First-principles data

Formula & Symmetry & Method & Formation energy referenced to the I-42m phases of Ga4NPAs2 and Al4NPAs2 [meV atom⁻¹] \\
\hline
monoclinic Al3GaNPAs2 & Cm, no. 8 & r2SCAN0 & -2.263 \\